Simulation summary

Task: estimate the PET-OMat-S (machine-learned potential) result for In-site Cd (site 2 of 3) in trigonal TlIn3N4 (P3m1) (1 in every 12 substituted).
Answer: energy of substitution 1.8 eV

Q: What does PET-OMAD-S (machine-learned potential) give for Bi substituting for S in NbSTe (P-6m2, #187) (1/8 substitution) (remark: doubtful: it includes the strain energy of another functional's geometry)?
A: The energy of substitution is 2.3 eV.